First-principles data

1. cubic Mg$_3$Er (space group Fm$\bar{3}$m): PBEsol, quasi-harmonic to first order direction-averaged linear CTE at 300 K from PBEsol 18.9 ppm/°C, mode-averaged Grüneisen parameter at 300 K calculated with the PBEsol functional 1.42, isochoric thermal pressure coefficient at 300 K calculated with the PBEsol functional 2.37 MPa/K
2. orthorhombic InHgSbTe (space group Pmm2): PBEsol, quasi-harmonic to first order direction-averaged linear CTE at 300 K from PBEsol 6.5 ppm/°C, average linear thermal expansion coefficient from 300 to 1000 K calculated with PBEsol 6.8 ppm/°C, mode-averaged Grüneisen parameter at 300 K calculated with the PBEsol functional 0.67, isochoric thermal pressure coefficient at 300 K calculated with the PBEsol functional 0.77 MPa/K
3. trigonal GaZn$_2$Cu$_2$Li (space group P$\bar{3}$m1): PBEsol, quasi-harmonic to first order direction-averaged linear CTE at 300 K from PBEsol 21.9 ppm/°C, mode-averaged Grüneisen parameter at 300 K calculated with the PBEsol functional 2.15, isochoric thermal pressure coefficient at 300 K calculated with the PBEsol functional 6.50 MPa/K
4. cubic PdP$_3$ (palladium triphosphide) (space group Im$\bar{3}$): PBEsol, quasi-harmonic to first order direction-averaged linear CTE at 300 K from PBEsol 7.8 ppm/°C, average linear thermal expansion coefficient from 300 to 1000 K calculated with PBEsol 8.9 ppm/°C, mode-averaged Grüneisen parameter at 300 K calculated with the PBEsol functional 1.33, isochoric thermal pressure coefficient at 300 K calculated with the PBEsol functional 2.87 MPa/K
5. hexagonal InNi$_3$As (space group P$\bar{6}$m2): PBEsol, quasi-harmonic to first order direction-averaged linear CTE at 300 K from PBEsol 14.5 ppm/°C, average linear thermal expansion coefficient from 300 to 1000 K calculated with PBEsol 15.3 ppm/°C, mode-averaged Grüneisen parameter at 300 K calculated with the PBEsol functional 2.25, isochoric thermal pressure coefficient at 300 K calculated with the PBEsol functional 6.42 MPa/K
6. DyTl2In (space group P4/mmm): PBEsol, quasi-harmonic to first order direction-averaged linear CTE at 300 K from PBEsol 19.5 ppm/°C, mode-averaged Grüneisen parameter at 300 K calculated with the PBEsol functional 2.08, isochoric thermal pressure coefficient at 300 K calculated with the PBEsol functional 3.46 MPa/K
7. tetragonal Al$_2$GaZnSb$_4$ (space group I$\bar{4}$2m): PBEsol, quasi-harmonic to first order direction-averaged linear CTE at 300 K from PBEsol 5.2 ppm/°C, average linear thermal expansion coefficient from 300 to 1000 K calculated with PBEsol 5.9 ppm/°C, mode-averaged Grüneisen parameter at 300 K calculated with the PBEsol functional 0.57, isochoric thermal pressure coefficient at 300 K calculated with the PBEsol functional 0.79 MPa/K
8. YbAg5 (space group P63mc): PBEsol, quasi-harmonic to first order direction-averaged linear CTE at 300 K from PBEsol 18.7 ppm/°C, mode-averaged Grüneisen parameter at 300 K calculated with the PBEsol functional 2.31, isochoric thermal pressure coefficient at 300 K calculated with the PBEsol functional 5.01 MPa/K
9. Mg2Zn2Mo5N9 (space group P-6m2): PBEsol, quasi-harmonic to first order direction-averaged linear CTE at 300 K from PBEsol 6.5 ppm/°C, average linear thermal expansion coefficient from 300 to 1000 K calculated with PBEsol 8.0 ppm/°C, mode-averaged Grüneisen parameter at 300 K calculated with the PBEsol functional 1.68, isochoric thermal pressure coefficient at 300 K calculated with the PBEsol functional 5.17 MPa/K
10. cubic PbTl$_3$ (space group Pm$\bar{3}$m): PBEsol, quasi-harmonic to first order direction-averaged linear CTE at 300 K from PBEsol 27.9 ppm/°C, mode-averaged Grüneisen parameter at 300 K calculated with the PBEsol functional 2.29
11. cubic AlTc$_2$Ti (space group Fm$\bar{3}$m): PBEsol, quasi-harmonic to first order direction-averaged linear CTE at 300 K from PBEsol 9.2 ppm/°C, average linear thermal expansion coefficient from 300 to 1000 K calculated with PBEsol 10.1 ppm/°C, mode-averaged Grüneisen parameter at 300 K calculated with the PBEsol functional 2.09
12. Y2PaC2H3 (space group R-3m): PBEsol, quasi-harmonic to first order direction-averaged linear CTE at 300 K from PBEsol 9.3 ppm/°C, average linear thermal expansion coefficient from 300 to 1000 K calculated with PBEsol 11.6 ppm/°C, mode-averaged Grüneisen parameter at 300 K calculated with the PBEsol functional 1.74
13. orthorhombic Nb$_5$B$_3$C (space group Cmcm): PBEsol, quasi-harmonic to first order direction-averaged linear CTE at 300 K from PBEsol 4.9 ppm/°C, average linear thermal expansion coefficient from 300 to 1000 K calculated with PBEsol 6.0 ppm/°C, mode-averaged Grüneisen parameter at 300 K calculated with the PBEsol functional 1.45, isochoric thermal pressure coefficient at 300 K calculated with the PBEsol functional 3.83 MPa/K
14. Na12BeTe3F8 (space group I-43m): PBEsol, quasi-harmonic to first order direction-averaged linear CTE at 300 K from PBEsol 33.7 ppm/°C, mode-averaged Grüneisen parameter at 300 K calculated with the PBEsol functional 1.54, isochoric thermal pressure coefficient at 300 K calculated with the PBEsol functional 3.28 MPa/K
15. tetragonal Hg$_5$ZrMg$_3$ (space group I4mm): PBEsol, quasi-harmonic to first order direction-averaged linear CTE at 300 K from PBEsol 22.2 ppm/°C, mode-averaged Grüneisen parameter at 300 K calculated with the PBEsol functional 2.19, isochoric thermal pressure coefficient at 300 K calculated with the PBEsol functional 4.33 MPa/K
16. tetragonal AcB$_2$C$_2$ (space group I4/mcm): PBEsol, quasi-harmonic to first order direction-averaged linear CTE at 300 K from PBEsol 4.7 ppm/°C, average linear thermal expansion coefficient from 300 to 1000 K calculated with PBEsol 6.1 ppm/°C, mode-averaged Grüneisen parameter at 300 K calculated with the PBEsol functional 1.06, isochoric thermal pressure coefficient at 300 K calculated with the PBEsol functional 2.11 MPa/K
17. Th2CN (space group R-3m): PBEsol, quasi-harmonic to first order direction-averaged linear CTE at 300 K from PBEsol 5.4 ppm/°C, average linear thermal expansion coefficient from 300 to 1000 K calculated with PBEsol 5.6 ppm/°C, mode-averaged Grüneisen parameter at 300 K calculated with the PBEsol functional 1.25, isochoric thermal pressure coefficient at 300 K calculated with the PBEsol functional 2.65 MPa/K
18. rocksalt lithium fluoride: PBEsol, quasi-harmonic to first order direction-averaged linear CTE at 300 K from PBEsol 37.8 ppm/°C, mode-averaged Grüneisen parameter at 300 K calculated with the PBEsol functional 1.80 [experimental value: linear thermal expansion coefficient = 36 10⁻⁶/K, Grüneisen parameter = 1.6 (rock salt, single crystal, 300 K, from expansion, bulk modulus and heat capacity)]
19. cubic intermetallic Ce$_{4}$PdTl$_{12}$ (space group Im-3m): PBEsol, quasi-harmonic to first order direction-averaged linear CTE at 300 K from PBEsol 19.3 ppm/°C, mode-averaged Grüneisen parameter at 300 K calculated with the PBEsol functional 2.06, isochoric thermal pressure coefficient at 300 K calculated with the PBEsol functional 3.39 MPa/K
20. hexagonal Re$_3$C (space group P6$_3$/mmc): PBEsol, quasi-harmonic to first order direction-averaged linear CTE at 300 K from PBEsol 5.3 ppm/°C, average linear thermal expansion coefficient from 300 to 1000 K calculated with PBEsol 5.8 ppm/°C, mode-averaged Grüneisen parameter at 300 K calculated with the PBEsol functional 2.16, isochoric thermal pressure coefficient at 300 K calculated with the PBEsol functional 6.30 MPa/K
21. rocksalt scandium monosulfide (space group Fm$\bar{3}$m): PBEsol, quasi-harmonic to first order direction-averaged linear CTE at 300 K from PBEsol 12.5 ppm/°C, average linear thermal expansion coefficient from 300 to 1000 K calculated with PBEsol 13.7 ppm/°C, mode-averaged Grüneisen parameter at 300 K calculated with the PBEsol functional 1.83, isochoric thermal pressure coefficient at 300 K calculated with the PBEsol functional 4.02 MPa/K
22. tetragonal Fe$_4$VMgSi$_2$ (space group P4/mmm): PBEsol, quasi-harmonic to first order direction-averaged linear CTE at 300 K from PBEsol 8.6 ppm/°C, average linear thermal expansion coefficient from 300 to 1000 K calculated with PBEsol 9.6 ppm/°C, mode-averaged Grüneisen parameter at 300 K calculated with the PBEsol functional 1.73, isochoric thermal pressure coefficient at 300 K calculated with the PBEsol functional 5.68 MPa/K
23. trigonal HgSrNa$_2$Sb$_2$ (space group P3m1): PBEsol, quasi-harmonic to first order direction-averaged linear CTE at 300 K from PBEsol 24.7 ppm/°C, mode-averaged Grüneisen parameter at 300 K calculated with the PBEsol functional 1.63, isochoric thermal pressure coefficient at 300 K calculated with the PBEsol functional 2.39 MPa/K
24. skutterudite rhodium triphosphide: PBEsol, quasi-harmonic to first order direction-averaged linear CTE at 300 K from PBEsol 4.9 ppm/°C, average linear thermal expansion coefficient from 300 to 1000 K calculated with PBEsol 5.8 ppm/°C, mode-averaged Grüneisen parameter at 300 K calculated with the PBEsol functional 1.13, isochoric thermal pressure coefficient at 300 K calculated with the PBEsol functional 2.42 MPa/K